Computed values

## monoclinic CaO6V2 (0 1 0) surface [C2/c, monoclinic], t_film = 9.8 Å
r2SCAN results
electron affinity: 4.58 eV

## tetragonal CaIn5Pd [P4/mmm, tetragonal], V_Ca^0, 28-atom simulation cell, with respect to the elemental phases
r²SCAN+SOC results
remark: doubtful: it includes the strain energy of another functional's geometry
formation energy E_f: 1.99 eV

## monoclinic Al4IIn4S7 [Cm, monoclinic], dopants on mutually distant sites
PBEsol results
remark: doubtful
pair interaction energy (negative = attractive): 0.492 eV

## 24R-CSi [R3m, rhombohedral], F_C (site 1 of 8), with 4.17% fluorine
PBEsol results
remark: doubtful
total spin magnetic moment of the cell: 0.245 Bohr magnetons
largest local magnetic moment (spin contribution): 0.016 Bohr magnetons

## monoclinic P2W [C2/m, monoclinic], Sc_W, with 25% scandium
MN15-L results
remark: doubtful: the average over energy may be far from the value at the Fermi level itself, and can even change the other way
near-Fermi-level density of states (DOS, window half-width ≈ 0.4 eV): 0.269 states/eV per atom

## tetragonal Pt5ScZn4 (1 1 0) surface [P4/mmm, tetragonal], t_film = 6.1 Å
vdW-DF-C09 results
remark: doubtful: it includes the strain energy of another functional's geometry
E_surf: 2.07 J m-2

## monoclinic Co2MgO8V2 [C2/m, monoclinic]
PBEsol+U results
largest local magnetic moment (spin contribution): 2.634 Bohr magnetons

## Ti2WIn [P4/mmm], neutral Ti-on-In antisite, 32-atom cell
PBEsol results
near-Fermi-level density of states (DOS, window half-width ≈ 0.4 eV): 0.818 states/eV per atom